Computed values

Q: What does DFT (r2SCAN) give for BaCo2O6 (space group P-31m)?
A: The formation energy is -1.42 eV per atom.

Q: What does DFT (PBEsol) give for OZr₂ (space group No. 164)?
A: The volume is 15.7 Å³ per atom.